formula & symmetry & system & functional & remark & total energy with respect to the P63/m structure [meV atom⁻¹] \\
\hline
β-Si$_{3}$N$_{4}$ & - & relaxed from P63 & LDA & - & 0.00 \\
spinel Sn$_{3}$N$_{4}$ & Fd$\bar{3}$m, No. 227 & - & PBE & - & -100.8 \\
gamma-Ge$_{3}$N$_{4}$ & - & - & PBE & doubtful & 72.96 \\